Simulation summary

* Al$_{2}$BiLuO$_{6}$ in #123: HSE06 calculated bandgap 4.27 eV
* SSe$_{4}$TeW$_{3}$ in #8, under an applied pressure of 4 GPa: HSE06+D3(BJ) calculated bandgap 1.18 eV
* Mg2AlTaO6 in R3, on the lattice of Mg2ScTaO6: HSEsol calculated bandgap 5.71 eV
* AuCu$_{2}$Hf$_{2}$In$_{2}$Ni in #115: BLYP calculated bandgap 0.00 eV
* BaO$_{3}$Sn in #166: TPSS calculated bandgap 2.59 eV [experiment: BaO3Sn (phase not stated): band gap 2.99 eV (single crystal, 297 K, indirect, undoped, extrapolated absorption edge, optical absorption)]
* BiCuRb$_{5}$Sb in #160: HSE06 calculated bandgap 0.93 eV
* Cu$_{2}$Se$_{3}$Si in #14: HSE06 calculated bandgap 1.96 eV
* 2H-YCuO2 in P63/mmc, -3% biaxial strain in the (0001) plane: GW (G0W0 from r2SCAN) calculated bandgap 3.63 eV [experiment: unstrained YCuO2 (phase not stated): optical gap 3.5 eV]
* CoSe$_{2}$Ta in #14, under an applied pressure of 6 GPa: rev-vdW-DF2 calculated bandgap 0.00 eV
* Cu2CdGeTe4 in I-42m, +2.4% biaxial strain in the (001) plane, other dimensions held: SOGGA calculated bandgap 0.00 eV
* S$_{2}$Sn in #227, [001], [110] shear strain component = +2.4%: DD-r2SCANH calculated bandgap 2.33 eV [experiment: unstrained S2Sn (hexagonal, P-3m1): band gap 2.3 eV]
* C$_{2}$H$_{12}$F$_{6}$N$_{6}$Ti in #12, biaxial ε$_{∥}$ = +1.2%, (001) plane: GW (G0W0 from r2SCAN) calculated bandgap 7.20 eV
* LiNaS$_{4}$Sc$_{2}$ in #156: PBEsol calculated bandgap 1.33 eV
* As$_{3}$Be$_{4}$Cs in #123, lattice fixed to that of CsBe$_{4}$P$_{3}$: HSE06 calculated bandgap 0.83 eV
* Ge$_{4}$Pb$_{5}$Si$_{7}$ in #6: r2SCAN calculated bandgap 0.00 eV
* MgCdTe2 in Pmn21: MN15 calculated bandgap 3.17 eV